First-principles data

Sc<sub>3</sub>SiS<sub>2</sub> [Immm] was studied in derived from our DFT code (r2SCAN) and from the RPA on formation and cohesion (on r2SCAN's orbitals), where its ΔE<sub>f</sub>(RPA) − ΔE<sub>f</sub>(DFT) equals 0.07 eV atom⁻¹.
Within derived from VASP (r2SCAN) and from the RPA on formation and cohesion (on r2SCAN's orbitals), PdSnF6 [R-3] is found to have a ΔE<sub>f</sub>(RPA) − ΔE<sub>f</sub>(DFT) of 0.12 eV atom⁻¹.